Calculated properties

amorphous InGaZnO4 of low density (5.24 g/cm³), O atom (neighbours Ga at 1.82 Å (which has 4 O), Zn at 1.99 Å (5 O), In at 2.05 Å (6 O)), defect-free, quenched sample 5, 1 eV broadening, energy scale calibrated to ZnO's measured peak / r2SCAN with half a core hole (remark: such values missed their lab check; a learned potential made the glass) / onset of the O K-edge absorption (where the cross-section reaches 0.25 Mb) 532.03 eV / centroid of the O K-edge absorption (over 528 to 548 eV) 539.23 eV / peak energy of the O K-edge absorption (1st of 4 peaks) 534.3 eV / peak energy of the O K-edge absorption (2nd of 4 peaks) 538.7 eV / peak energy of the O K-edge absorption (3rd of 4 peaks) 542.5 eV / peak energy of the O K-edge absorption (4th of 4 peaks) 545.2 eV